Relaxed structures from a DFT study of NiGe (Pnma); MnP-type structure, axes b < a < c, in shear on (010) along [100]

They can include metastable forms, forms that only their symmetry keeps from distorting, and reference structures, such as a clean host or a free molecule. Many lattices were held, and may come from another functional.

The crystal (NiGe), relaxed in r2SCAN with its shear strain held at 1.4% and its other strains free:
{"group": "P2_1/c", "cell": {"a": 3.454, "b": 5.794, "c": 5.31, "beta": 90.8}, "sites": [["Ge", "4e", 0.2499, 0.0863, 0.8099], ["Ni", "4e", 0.25, 0.6921, 0.9947]]}

The crystal (NiGe), relaxed in r2SCAN with its shear strain held at 3.5% and its other strains free:
{"group": "P2_1/c", "cell": {"a": 3.463, "b": 5.794, "c": 5.308, "beta": 92.0}, "sites": [["Ge", "4e", 0.2493, 0.0863, 0.81], ["Ni", "4e", 0.2501, 0.6921, 0.9948]]}

The crystal (NiGe), relaxed in r2SCAN with its shear strain held at 7% and its other strains free:
{"group": "P2_1/c", "cell": {"a": 3.492, "b": 5.789, "c": 5.299, "beta": 93.97}, "sites": [["Ge", "4e", 0.2491, 0.0867, 0.3106], ["Ni", "4e", 0.2497, 0.6923, 0.4953]]}

The crystal (NiGe), relaxed in r2SCAN with its shear strain held at 10.5% and its other strains free:
{"group": "P2_1/c", "cell": {"a": 3.544, "b": 5.775, "c": 5.282, "beta": 95.87}, "sites": [["Ge", "4e", 0.2489, 0.0878, 0.8115], ["Ni", "4e", 0.2487, 0.6926, 0.9958]]}

The crystal (NiGe), relaxed in r2SCAN with its shear strain held at 14% and its other strains free:
{"group": "P2_1/c", "cell": {"a": 3.616, "b": 5.752, "c": 5.258, "beta": 97.68}, "sites": [["Ge", "4e", 0.2481, 0.0897, 0.8129], ["Ni", "4e", 0.2476, 0.6932, 0.9966]]}

The crystal (NiGe), relaxed in r2SCAN with its shear strain held at 17.5% and its other strains free:
{"group": "P2_1/c", "cell": {"a": 3.713, "b": 5.708, "c": 5.226, "beta": 99.37}, "sites": [["Ge", "4e", 0.248, 0.0936, 0.3154], ["Ni", "4e", 0.2442, 0.6941, 0.4984]]}

The crystal (NiGe), relaxed in r2SCAN with its shear strain held at 21% and its other strains free:
{"group": "P2_1/c", "cell": {"a": 3.819, "b": 5.565, "c": 5.265, "beta": 100.95}, "sites": [["Ge", "4e", 0.2468, 0.1008, 0.3222], ["Ni", "4e", 0.2369, 0.6918, 0.5012]]}

The crystal (NiGe), relaxed in r2SCAN with its shear strain held at 18.62% and its other strains free:
{"group": "P2_1/c", "cell": {"a": 3.74, "b": 5.674, "c": 5.236, "beta": 99.9}, "sites": [["Ge", "4e", 0.2467, 0.095, 0.8175], ["Ni", "4e", 0.243, 0.6933, 0.9994]]}

The crystal (NiGe), relaxed in PBEsol with its shear strain held at 1.4% and its other strains free:
{"group": "P2_1/c", "cell": {"a": 3.454, "b": 5.728, "c": 5.313, "beta": 90.8}, "sites": [["Ge", "4e", 0.2497, 0.0891, 0.8115], ["Ni", "4e", 0.2502, 0.6889, 0.9929]]}

The crystal (NiGe), relaxed in PBEsol with its shear strain held at 3.5% and its other strains free:
{"group": "P2_1/c", "cell": {"a": 3.463, "b": 5.726, "c": 5.311, "beta": 92.0}, "sites": [["Ge", "4e", 0.2491, 0.0893, 0.8117], ["Ni", "4e", 0.2505, 0.6889, 0.993]]}

The crystal (NiGe), relaxed in PBEsol with its shear strain held at 7% and its other strains free:
{"group": "P2_1/c", "cell": {"a": 3.497, "b": 5.713, "c": 5.298, "beta": 93.96}, "sites": [["Ge", "4e", 0.2479, 0.0901, 0.8124], ["Ni", "4e", 0.2512, 0.6888, 0.9934]]}

The crystal (NiGe), relaxed in PBEsol with its shear strain held at 10.5% and its other strains free:
{"group": "P2_1/c", "cell": {"a": 3.556, "b": 5.688, "c": 5.275, "beta": 95.85}, "sites": [["Ge", "4e", 0.2466, 0.092, 0.8138], ["Ni", "4e", 0.2513, 0.6886, 0.9939]]}

The crystal (NiGe), relaxed in PBEsol with its shear strain held at 14% and its other strains free:
{"group": "P2_1/c", "cell": {"a": 3.647, "b": 5.631, "c": 5.246, "beta": 97.62}, "sites": [["Ge", "4e", 0.2455, 0.0959, 0.3163], ["Ni", "4e", 0.2503, 0.6883, 0.4945]]}

The crystal (NiGe), relaxed in PBEsol with its shear strain held at 15.75% and its other strains free:
{"group": "P2_1/c", "cell": {"a": 3.702, "b": 5.573, "c": 5.242, "beta": 98.45}, "sites": [["Ge", "4e", 0.2451, 0.0994, 0.3187], ["Ni", "4e", 0.2485, 0.6873, 0.495]]}

The crystal (NiGe), relaxed in PBEsol with its shear strain held at 21% and its other strains free:
{"group": "P2_1/c", "cell": {"a": 4.1, "b": 4.769, "c": 5.43, "beta": 100.18}, "sites": [["Ge", "4e", 0.234, 0.6418, 0.8521], ["Ni", "4e", 0.2418, 0.1597, 0.9938]]}

The crystal (NiGe), relaxed in PBEsol with its shear strain held at 19.25% and its other strains free:
{"group": "P2_1/c", "cell": {"a": 4.05, "b": 4.826, "c": 5.416, "beta": 99.44}, "sites": [["Ge", "4e", 0.2364, 0.6392, 0.8475], ["Ni", "4e", 0.2419, 0.1627, 0.9914]]}

The crystal (NiGe), relaxed in PBEsol with its shear strain held at 18.37% and its other strains free:
{"group": "P2_1/c", "cell": {"a": 3.8, "b": 5.433, "c": 5.26, "beta": 99.61}, "sites": [["Ge", "4e", 0.2441, 0.1072, 0.8244], ["Ni", "4e", 0.2446, 0.6843, 0.9957]]}

The crystal (NiGe), relaxed in PBEsol with its shear strain held at 17.94% and its other strains free:
{"group": "P2_1/c", "cell": {"a": 3.78, "b": 5.473, "c": 5.248, "beta": 99.43}, "sites": [["Ge", "4e", 0.2446, 0.1053, 0.3227], ["Ni", "4e", 0.2454, 0.6855, 0.4955]]}

The crystal (NiGe), relaxed in PBEsol with its shear strain held at 16.74% and its other strains free:
{"group": "P2_1/c", "cell": {"a": 3.732, "b": 5.54, "c": 5.242, "beta": 98.91}, "sites": [["Ge", "4e", 0.2445, 0.1012, 0.3202], ["Ni", "4e", 0.2478, 0.6866, 0.4953]]}

The crystal (NiGe), relaxed in PBEsol with its shear strain held at 17.12% and its other strains free:
{"group": "P2_1/c", "cell": {"a": 3.747, "b": 5.522, "c": 5.242, "beta": 99.07}, "sites": [["Ge", "4e", 0.2446, 0.1025, 0.3208], ["Ni", "4e", 0.2471, 0.6865, 0.4953]]}

The crystal (NiGe), relaxed in PBEsol with its shear strain held at 17.5% and its other strains free:
{"group": "P2_1/c", "cell": {"a": 3.759, "b": 5.505, "c": 5.246, "beta": 99.25}, "sites": [["Ge", "4e", 0.2442, 0.1032, 0.3218], ["Ni", "4e", 0.2467, 0.6859, 0.4956]]}

The crystal (NiGe), relaxed in RPBE with its shear strain held at 1.4% and its other strains free:
{"group": "P2_1/c", "cell": {"a": 3.528, "b": 5.887, "c": 5.434, "beta": 90.8}, "sites": [["Ge", "4e", 0.2503, 0.5882, 0.6896], ["Ni", "4e", 0.25, 0.1904, 0.5055]]}

The crystal (NiGe), relaxed in RPBE with its shear strain held at 3.5% and its other strains free:
{"group": "P2_1/c", "cell": {"a": 3.539, "b": 5.883, "c": 5.431, "beta": 92.0}, "sites": [["Ge", "4e", 0.2508, 0.5884, 0.6893], ["Ni", "4e", 0.2498, 0.1904, 0.5054]]}

The crystal (NiGe), relaxed in RPBE with its shear strain held at 7% and its other strains free:
{"group": "P2_1/c", "cell": {"a": 3.574, "b": 5.871, "c": 5.421, "beta": 93.96}, "sites": [["Ge", "4e", 0.2484, 0.0893, 0.8114], ["Ni", "4e", 0.2501, 0.6903, 0.995]]}

The crystal (NiGe), relaxed in RPBE with its shear strain held at 10.5% and its other strains free:
{"group": "P2_1/c", "cell": {"a": 3.63, "b": 5.852, "c": 5.404, "beta": 95.86}, "sites": [["Ge", "4e", 0.2477, 0.0907, 0.8125], ["Ni", "4e", 0.2497, 0.6904, 0.9957]]}

The crystal (NiGe), relaxed in RPBE with its shear strain held at 14% and its other strains free:
{"group": "P2_1/c", "cell": {"a": 3.713, "b": 5.809, "c": 5.379, "beta": 97.64}, "sites": [["Ge", "4e", 0.2465, 0.0938, 0.8147], ["Ni", "4e", 0.2485, 0.6905, 0.9966]]}

The crystal (NiGe), relaxed in RPBE with its shear strain held at 15.75% and its other strains free:
{"group": "P2_1/c", "cell": {"a": 3.763, "b": 5.762, "c": 5.376, "beta": 98.49}, "sites": [["Ge", "4e", 0.2461, 0.0965, 0.8167], ["Ni", "4e", 0.2469, 0.69, 0.9972]]}

The crystal (NiGe), relaxed in RPBE with its shear strain held at 21% and its other strains free:
{"group": "P2_1/c", "cell": {"a": 4.169, "b": 4.909, "c": 5.59, "beta": 100.23}, "sites": [["Ge", "4e", 0.2332, 0.6398, 0.8508], ["Ni", "4e", 0.2416, 0.1614, 0.9957]]}

The crystal (NiGe), relaxed in RPBE with its shear strain held at 19.25% and its other strains free:
{"group": "P2_1/c", "cell": {"a": 3.888, "b": 5.596, "c": 5.402, "beta": 100.06}, "sites": [["Ge", "4e", 0.2456, 0.1056, 0.8232], ["Ni", "4e", 0.2407, 0.6869, 0.9985]]}

The crystal (NiGe), relaxed in RPBE with its shear strain held at 18.37% and its other strains free:
{"group": "P2_1/c", "cell": {"a": 3.852, "b": 5.661, "c": 5.385, "beta": 99.68}, "sites": [["Ge", "4e", 0.2541, 0.6022, 0.6793], ["Ni", "4e", 0.2573, 0.1884, 0.5018]]}

The crystal (NiGe), relaxed in RPBE with its shear strain held at 17.5% and its other strains free:
{"group": "P2_1/c", "cell": {"a": 3.819, "b": 5.703, "c": 5.379, "beta": 99.3}, "sites": [["Ge", "4e", 0.2457, 0.0997, 0.8192], ["Ni", "4e", 0.2446, 0.689, 0.9979]]}
